Formula  Symmetry  Case  Functional  Remark  Result  experiment
hcp Fe  -  -  MEAM (force field)  -  Hill shear modulus 46.77 GPa; Hill-averaged Young's modulus 128.8 GPa; E − E_bcc 29.49 meV atom⁻¹  Fe (Im-3m): Young's modulus = 206 GPa (commercially pure); Fe (α, Im-3m): shear modulus = 80 GPa (298 K)
NaGaS2  P-6m2  same cell size and shape as InGaS2  PBE+D3(BJ)  without LO-TO splitting  highest Γ-point phonon frequency 310 cm⁻¹  -
Bi2Mn2O3Se2  I4/mmm  under uniaxial strain of +3% in the [100] direction, other dimensions fixed  PBE  not the ground state  net magnetization 1.01 μB/atom  -
GaBPSb  R3m  -  PBEsol  -  enthalpy of formation 0.02 eV/atom  -
Ni3AuAg2  P-3m1  same cell size and shape as Ni3AuIn2  PBE  -  ρλ along the c-axis 9.329 10⁻¹⁶ Ω m²  -
Ba2LiScO4  P4/mmm  -  PBEsol  -  cell volume per atom 16.9 Å^3/atom  -
HfTi3AlN3  P-6m2  +2% uniaxial strain along [11-20]  PBEsol  -  mean ε_trans -0.436 %  -
Sn5Si7  Cm  -1% biaxial strain in the (001) plane  PET-OMAD-S (machine-learned potential)  -  cell volume per atom 25.1 Å^3/atom  -
NbP  P63/mmc  started as wurtzite  PBEsol  -  enthalpy of formation -0.59 eV/atom  -
Hf3Zr5N8  P-6m2  P-6m2 chemical order, 12% hetero-pairs  r2SCAN  -  cell volume per atom 11.9 Å^3/atom  -
MgPd  Pm-3m  same cell size and shape as MgAu  PBE  -  compression modulus 55 GPa  -
Pt2IrNiSi4  Pm  -  PBEsol  -  D_calc 11.23 g cm⁻³; nearest-neighbor distance averaged over all atoms 2.367 Å; lattice parameter along the a axis 5.393 Å; b 3.501 Å; length of lattice vector c 5.903 Å; β (conventional cell) 90.46 deg  -